DFT results

anatase (TiO2), Ti-site Ni (Ni_Ti), net spin 0 μB at charge 0 and 1 μB at charge -1 / HSE06 (remark: the same atoms are lower as another defect) / acceptor level (0/1−) above E_v 1.10 eV / acceptor level (0/1−) below E_c 2.58 eV